Simulation summary

compound & case & functional & remark & minimum Al–N bond length [angstrom] & d$_{max}$(Al–N) [angstrom] & surface–adsorbate Al–Br bond length [angstrom] \\
\hline
AlN(0001), with three F for every four top Al atoms & surface Al atom (bonded to 3 N, and to Br of the adsorbate; 1.7 Å below the adsorbate-free surface's top heavy atom) beside reacted HBr (split into Br (on Al) and H (on F)), coverage 1.00 per nm² & r2SCAN+rVV10 & the slab has an unscreened polarization field; other products may be lower & 1.89 & 1.91 & 2.38 \\